formula, method, remark, result
gas-phase reaction LaHCl2⁻ → LaHCl⁻ + Cl, ωB97M-V//ωB97X-D3(BJ), not checked against measurements, 0 K dissociation energy 5.53 eV
CH3CHCHC(CH3)O on the Al/Sc-terminated (111) surface of Al3Sc, RPBE//rev-vdW-DF2, the same calculation in rev-vdW-DF2 missed its lab check on binding energies, Gibbs adsorption energy within the harmonic approximation at 200 °C and 10 Pa 0.67 eV; Gibbs adsorption energy within the harmonic approximation at 300 °C and 10 Pa 0.97 eV; Gibbs adsorption energy within the harmonic approximation at 400 °C and 10 Pa 1.27 eV